First-principles data

When DyPtGa (space group Pnma) is calculated with r2SCAN, the density of states within about 0.4 eV of the Fermi level is 0.849 states/eV per atom, the spin polarisation near the Fermi level is -42.79 % and the largest spin moment on one atom is 4.719 μB.

We ran r2SCAN on platinum-site cobalt (Co$_{Pt}$) in FePt$_{2}$Ni$_{9}$ (space group P4/mmm) (substituted fraction x = 1/8) and found that its density of states within about 0.4 eV of the Fermi level is 0.887 states/eV per atom, its spin polarisation near the Fermi level is -65.52 %, its net spin moment of the cell is 44.32 μB and its largest spin moment on one atom is 3.199 μB.

When In substituting for Mg in MgLa2Ir3Ge4 (space group P-4m2) (1 in 4) is calculated with rev-vdW-DF2, the density of states within about 0.4 eV of the Fermi level is 0.576 states/eV per atom.

When antimony-site bismuth (Bi$_{Sb}$) in Ni$_{2}$AuInSb (space group P3m1) (substituted fraction x = 1/6) is calculated with r2SCAN, the density of states within about 0.4 eV of the Fermi level is 0.423 states/eV per atom.

When a neutral H interstitial in Nb5Ge2Sb (space group I4/mcm) (32-atom cell) is calculated with PBEsol (remark: doubtful: it relaxed to a cell whose proportions differ from the given one's by over 8%), the density of states within about 0.4 eV of the Fermi level is 0.570 states/eV per atom.

When Mg$_{2}$CuNiGe$_{2}$ (space group Ibam) is calculated with HSE06, the density of states within about 0.4 eV of the Fermi level is 0.343 states/eV per atom.

When aluminum-site hafnium (Hf$_{Al}$) in AlB$_{2}$ (aluminum diboride) (space group P6/mmm) (substituted fraction x = 1/18) is calculated with HSE06, the density of states within about 0.4 eV of the Fermi level is 0.092 states/eV per atom.

We ran PBEsol on a neutral Al vacancy (next to 5 Al, 8 Cu and 1 Ti) in TiCu7Al5 (space group C2) (26-atom cell) and found that its density of states within about 0.4 eV of the Fermi level is 0.454 states/eV per atom.

When a neutral nitrogen interstitial defect (N$_{i}$) in hP16-tungsten triboride (48 atoms/cell) is calculated with HSE06, the density of states within about 0.4 eV of the Fermi level is 0.124 states/eV per atom.

We ran r2SCAN+SOC on gold-site cadmium (Cd$_{Au}$) (14-fold site) in LaScAu$_{4}$In$_{2}$ (space group R$\bar{3}$m) (substituted fraction x = 1/16) and found that its density of states within about 0.4 eV of the Fermi level is 0.414 states/eV per atom.

We ran HSE12s on gold-site silver (Ag$_{Au}$) in Au$_{2}$Bi$_{3}$ (space group P6$_{3}$/mmc) (substituted fraction x = 1/12) and found that its density of states within about 0.4 eV of the Fermi level is 0.337 states/eV per atom.

When cobalt-site iron (Fe$_{Co}$) in LaCo$_{2}$ (space group Fd$\bar{3}$m) (substituted fraction x = 1/16) is calculated with PBEsol (remark: doubtful), the density of states within about 0.4 eV of the Fermi level is 1.281 states/eV per atom, the spin polarisation near the Fermi level is -35.66 % and the net spin moment of the cell is 7.11 μB.